First-principles data

* orthorhombic Zr$_2$CrMnCo$_2$ (Cmcm, No. 63), (100) biaxial strain, ε = +3%: r2SCAN (remark: doubtful: it relaxed to a cell whose proportions differ from the given one's by over 8%) calculated bandgap energy 0.00 eV